Mn at the coincidence interface of Ru(0001) with Ti-terminated TiN(111), one solute atom per 1.01 nm², matched at 16:13 surface cells, rotated by 13.9°, TiN strained by 0.3% and 0.3%; RPBE (remark: the same calculation in r2SCAN missed its lab check; an idealized interface, with no sites tried inside the TiN; the conductor would break within itself first); Rice-Wang strengthening energy per solute atom (positive = strengthening, negative = embrittling), solute remaining on the TiN surface: 0.65 eV
W substituting for Al at the Σ3 (112)[1-10] symmetric tilt grain boundary in RhAl with the CsCl structure, one segregated atom for every 0.87 nm² of boundary; RPBE (remark: not checked against measurements); change in Griffith work of interfacial separation per solute atom (Rice-Wang, negative if embrittling), solute kept at the site where cleavage finds it: 0.65 eV
Si at the Ru(0001)/N-terminated wurtzite AlN(000-1) coincidence interface, Γ = 1/0.76 atoms/nm², 4:3 interface supercell, twisted by 30°, AlN lattice strained 0.5% and 0.5%; r2SCAN (remark: this method missed its lab check; an idealized interface, with no sites tried inside the AlN; includes a transfer of charge that parted faces wouldn't have); Rice-Wang strengthening energy per solute atom (positive = strengthening, negative = embrittling), solute remaining on the AlN surface: -1.92 eV; change in Griffith work of interfacial separation due to the solute, per unit area, solute on the AlN free surface after cleavage: -0.40 J/m²
Sn at the coincidence interface of Mo(001) with TiN(001), one solute atom per 0.79 nm², matched at 8:9 surface cells, rotated by 45°, TiN strained by -0.7% and -0.7%; r2SCAN (remark: this method missed its lab check; an idealized interface, with no sites tried inside the TiN); Rice-Wang strengthening energy per solute atom (positive = strengthening, negative = embrittling), solute remaining on the TiN surface: 1.23 eV; change in Griffith work of interfacial separation due to the solute, per unit area, solute on the TiN free surface after cleavage: 0.25 J/m²
Cu at the (20-21)[1-210] symmetric tilt grain boundary in hcp Ru, one solute atom per 0.72 nm²; PBEsol (remark: only its sign in r2SCAN was checked against measurements); Rice-Wang embrittlement energy per solute atom, signed negative for embrittlers and positive for cohesion enhancers, solute at its lowest-energy site on either fracture surface: -0.72 eV
interstitial hydrogen at the (221)[1-10] Σ9 symmetric tilt grain boundary of CsCl-type RuAl, one segregated atom for every 0.80 nm² of boundary; PBEsol (remark: not checked against measurements); change in Griffith work of interfacial separation per solute atom (Rice-Wang, negative if embrittling), solute kept at the site where cleavage finds it: -0.53 eV
substitutional Cu on Co sites at the Σ11 (113)[1-10] symmetric tilt grain boundary of fluorite-type CoSi2, one segregated atom for every 0.94 nm² of boundary; RPBE (remark: not checked against measurements; the fracture surfaces are metastable); change in Griffith work of interfacial separation per solute atom (Rice-Wang, negative if embrittling), solute kept at the site where cleavage finds it: -0.57 eV
P substituting for Co at the coincidence interface of Si-terminated CoSi2(111) with Ru(0001), 0.86 nm² of interface per solute atom, supercell with 7:13 surface cells, rotation angle 5.2°, in-plane strains in Ru of 2% and 2%; RPBE (remark: the same calculation in r2SCAN missed its lab check; an idealized interface, with no sites tried inside the Ru; the conductor would break within itself first); Rice-Wang embrittlement energy per solute atom, signed negative for embrittlers and positive for cohesion enhancers, solute ending up on the Ru fracture surface: -1.24 eV
interfacial W in the Mo(110)/Ta-TaN(0001) coincidence interface (Ta-terminated TaN, WC structure type), Γ = 1/1.05 atoms/nm², 15:14 interface supercell, twisted by 0.4°, TaN lattice strained 1.4% and -0.7%; r2SCAN (remark: this method missed its lab check; an idealized interface, with no sites tried inside the TaN; the host has moments that may be an artifact); Rice-Wang strengthening energy per solute atom (positive = strengthening, negative = embrittling), solute remaining on the TaN surface: 1.64 eV; change in Griffith work of interfacial separation due to the solute, per unit area, solute on the TaN free surface after cleavage: 0.25 J/m²
Pt at the Cu(111)/β-Si3N4(0001) coincidence interface, Γ = 1/0.50 atoms/nm², 9:1 interface supercell, twisted by 0°, Si3N4 lattice strained -0.3% and -0.3%; RPBE (remark: the same calculation in r2SCAN missed its lab check; an idealized interface, with no sites tried inside the Si3N4; the conductor would break within itself first; the fracture surfaces are metastable; includes a transfer of charge that parted faces wouldn't have); Rice-Wang strengthening energy per solute atom (positive = strengthening, negative = embrittling), solute remaining on the Si3N4 surface: 1.41 eV
zirconium at the commensurate interface between Cu(111) and the Ta-terminated (0001) surface of trigonal Ta2N, Γ = 1/0.72 atoms/nm², 13:9 interface supercell, twisted by 13.9°, Ta2N lattice strained -1.2% and -1.2%; RPBE (remark: the same calculation in r2SCAN missed its lab check; an idealized interface, with no sites tried inside the Ta2N; the conductor would break within itself first); Rice-Wang strengthening energy per solute atom (positive = strengthening, negative = embrittling), solute remaining on the Ta2N surface: 0.38 eV
P replacing Si at the (114)[1-10] STGB in C11b MoSi2, one segregated atom for every 0.81 nm² of boundary; r2SCAN (remark: not checked against measurements; the host has moments that may be an artifact; the fracture surfaces are metastable); change in Griffith work of interfacial separation per solute atom (Rice-Wang, negative if embrittling), solute kept at the site where cleavage finds it: -0.33 eV; ΔW_sep per unit area, no solute redistribution after cleavage: -0.07 J/m²; FS segregation energy of the solute from a substitutional site in bulk MoSi2, solute remaining at the site exposed by cleavage (negative = bound): -0.77 eV
S at the Σ5 (001) twist GB in fcc Cu, one segregated atom for every 0.64 nm² of boundary; PBEsol (remark: only its sign in r2SCAN was checked against measurements); Rice-Wang embrittlement energy per solute atom, signed negative for embrittlers and positive for cohesion enhancers, solute at its lowest-energy site on either fracture surface: -1.95 eV
S atom at the Mo/Ta coincidence interface with Mo(110) ∥ bcc Ta(110), 0.63 nm² of interface per solute atom, supercell with 9:8 surface cells, rotation angle 19.5°, in-plane strains in Ta of 1.1% and 1.1%; PBEsol (remark: the same calculation in r2SCAN missed its lab check; an idealized interface, with no sites tried inside the Ta; an atom of the conductor has entered the other material); Rice-Wang embrittlement energy per solute atom, signed negative for embrittlers and positive for cohesion enhancers, solute ending up on the Mo fracture surface: -3.15 eV
Zn at the Σ5 symmetric tilt grain boundary on the (210) plane with [001] tilt axis in fcc Ir, one segregated atom for every 0.83 nm² of boundary; RPBE (remark: only its sign in r2SCAN was checked against measurements; the fracture surfaces are metastable); Rice-Wang embrittlement energy per solute atom, signed negative for embrittlers and positive for cohesion enhancers, solute at its lowest-energy site on either fracture surface: -1.18 eV
tin at the Σ3 (112)[1-10] symmetric tilt grain boundary in fcc rhodium, one segregated atom for every 0.71 nm² of boundary; RPBE (remark: only its sign in r2SCAN was checked against measurements); change in Griffith work of interfacial separation per solute atom (Rice-Wang, negative if embrittling), solute kept at the site where cleavage finds it: -0.50 eV